Simulation summary

According to CHGNet 0.3.0 (machine-learned potential), TaVO5 [#2] has a mixing energy relative to Ta2O5 and V2O5 in the C2/c structure of 10.71 meV/atom.